{"compound": "Co3LaB", "space_group": "Imma, #74", "method": "r2SCAN + spin-orbit coupling", "magnetocrystalline anisotropy energy per unit volume [MJ/m³]": 0.021, "magneto-crystalline anisotropy energy E_MCA [meV per magnetic atom]": 0.0033}